Computed values

## a bilayer of GaSe-type Ga2SSe (S-Ga-Ga-Se from the bottom) on ZrS2 with its upper layer shifted 1/6 of the cell's long diagonal from AbC CbbC stacking, sites lettered from the bottom, anions in capitals, strained to a common lattice, AbC AccA is at 1/3
r2SCAN+rVV10 results
remark: not checked against measurements
energy relative to AbC AccA stacking: 44.06 meV per unit cell
interlayer distance between facing atomic planes: 3.422 Å
electrostatic potential step Δφ across the slab (vacuum above minus below): 318.7 mV

## bilayer of GaSe-type Ga2SSe (Se-Ga-Ga-S from the bottom) on PtSe2 midway between AbC AccA and AbC BaaB stacking, sites lettered from the bottom, anions in capitals, strained to a common lattice
HSE06-D3(BJ) on r2SCAN+rVV10 geometries results
remark: not checked against measurements; sensitive to the layer spacing, which this method didn't relax
energy relative to AbC AccA stacking: 26.39 meV per unit cell

## a bilayer of GaSe-type GaInSe2 (Se-Ga-In-Se from the bottom) on ZrSe2 in AbC BaaB stacking, sites lettered from the bottom, anions in capitals, strained to a common lattice
r2SCAN+rVV10 results
remark: not checked against measurements
energy relative to AbC AccA stacking: 13.19 meV per unit cell
interlayer distance between facing atomic planes: 3.239 Å
electrostatic potential step Δφ across the slab (vacuum above minus below): -318.2 mV
interlayer shear mode frequency in the rigid-layer approximation: 11.5 cm^-1
interlayer breathing mode of rigid layers: 26.1 cm^-1
interlayer electron transfer (bottom to top): 0.62 ×10¹² cm⁻²